Simulation summary

orthorhombic Sc7Au2Te2 (space group Imm2) by DFT-r2SCAN -> net moment 0.00 μB per atom
Cu2ZnSiTe3S (space group Cm) by r2SCANh -> energy of formation -0.36 eV per atom
monoclinic Ag2TiTe3 (space group C2/m) by DFT-r2SCAN -> shear modulus 17 GPa, Young's modulus 45 GPa
melilite-type K2CoV2O7 by HSE06, on the structure from r2SCAN+U -> electronic permittivity 2.98
rhombohedral Mg3MoO6 (space group R3) by a photodiode's simulation (drift-diffusion, with HSE06's gap and carriers and r2SCAN's spectrum) (remark: for evenly absorbed light, since the calculation absorbs none) -> saturation current density 768.3 A/cm²
orthorhombic Ba4InNbO8 (space group Cmmm) by DFT-HSE06 -> energy of formation -2.69 eV per atom
orthorhombic Sc2SeS2 (space group Fddd), temperature: 600, bands: hse06, carriers: electrons, doping: 19 by AMSET without the carriers' screening of phonons (r2SCAN's bands fitted to HSE06's, with spin-orbit coupling) -> mobility of electrons at 600 K by AMSET 20 cm²/(V s), mobility of electrons at 600 K by AMSET along the second-best axis 21 cm²/(V s), share of polar phonons in the pure crystal's scattering of electrons at 600 K 98 %, rate at which polar phonons scatter electrons in the pure crystal at 600 K 177.1 per ps, mobility with 10¹⁹ electrons per cm³ at 600 K by AMSET 18 cm²/(V s), conductivity with 10¹⁹ electrons per cm³ at 600 K by AMSET 29 S/cm
Ni15Ti4O24 (space group P-3m1) by Boltzmann equation in r2SCAN+U -> mean width of the phonons, as a share of their frequency, in r2SCAN+U at 300 K 1.4 %